Calculated properties

According to r²SCAN + T-matrix and Boltzmann transport, Li on the C site (Li_{C}) in 4H-carborundum (4H polytype, C k site, charge state -1, off-site Li resembling an interstitial-vacancy pair, free-carrier scattering neglected, defect concentration 1×10²⁰ cm⁻³, directionally averaged) (remark: this method missed its lab check on dopants that give free carriers) has a phonon thermal conductivity at 300 K with the defect's mass mismatch but unchanged force constants of 424 W/m·K. According to r²SCAN + T-matrix and Boltzmann transport, an interstitial Cl atom (Clᵢ) in diamond (carbon) (charge state -1, free-carrier scattering neglected) (remark: this method missed its lab check on dopants that give free carriers) has a lattice thermal conductivity κ_L (300 K, 1e17 defects/cm³) of 2320 W/m·K, a lattice thermal conductivity at 300 K for a defect concentration of 1 × 10¹⁸ cm⁻³ of 2170 W/m·K, a lattice thermal conductivity κ_l (300 K, 1e19 defects/cm³) of 1470 W/m·K, a phononic thermal conductivity at 300 K with 1 × 10²⁰ defects per cubic centimeter of 591 W/m·K and a κ_L at 300 K with 1 × 10²¹ defects/cm³ of 215 W/m·K. At the HSE06 (partly with r²SCAN force constants) + T-matrix and Boltzmann transport level, Ti on the In site (Ti_{In}) in rhombohedral IGZO in R3m (ordered structure, charge state +1, phonon-carrier scattering neglected, defect concentration 1×10²⁰ cm⁻³, directionally averaged) (remark: the same calculation in r2SCAN missed its lab check on dopants that give free carriers; the change in the bonds probably reaches beyond the atoms calculated; the real, disordered material conducts heat much less well) shows a phonon thermal conductivity at 300 K with the defect's mass mismatch but unchanged force constants of 24.1 W/m·K. According to r²SCAN + T-matrix and Boltzmann transport, Li on the Zn site (Li_{Zn}) in zinc monoxide (q = -1, w/o free-carrier scattering, directional avg.) (remark: this method missed its lab check on dopants that give free carriers; the defect's scattering is probably a little low) has a lattice thermal conductivity κ_L (300 K, 1e17 defects/cm³) of 48.1 W/m·K, a lattice thermal conductivity at 300 K for a defect concentration of 1 × 10¹⁸ cm⁻³ of 48.0 W/m·K, a lattice thermal conductivity κ_l (300 K, 1e19 defects/cm³) of 46.9 W/m·K, a phononic thermal conductivity at 300 K with 1 × 10²⁰ defects per cubic centimeter of 39.2 W/m·K and a κ_L at 300 K with 1 × 10²¹ defects/cm³ of 19.5 W/m·K. At the HSE06 (partly with r²SCAN force constants) + T-matrix and Boltzmann transport level, interstitial C in wurtzite AlN in P63mc (charge +2, no free-carrier scattering, averaged over directions) (remark: the same calculation in r2SCAN missed its lab check on dopants that give free carriers; the defect's scattering is probably a little low; from a small supercell, whose images affect the defect strongly; rough, as a distortion around the defect is nearly unstable) shows a lattice thermal conductivity κ_L (300 K, 1e17 defects/cm³) of 338 W/m·K, a lattice thermal conductivity at 300 K for a defect concentration of 1 × 10¹⁸ cm⁻³ of 322 W/m·K, a lattice thermal conductivity κ_l (300 K, 1e19 defects/cm³) of 240 W/m·K, a phononic thermal conductivity at 300 K with 1 × 10²⁰ defects per cubic centimeter of 101 W/m·K and a κ_L at 300 K with 1 × 10²¹ defects/cm³ of 29.4 W/m·K.